First-principles data

LDA gives the (110) facet of rocksalt sodium hydride (10.2-Å-thick slab) a computed minimum direct energy gap of 3.536 eV. PBE predicts that the (010) facet of ordered GeS0.5Te0.5 (space group No. 8) (12.1-Å-thick slab) has a computed minimum direct energy gap of 1.005 eV.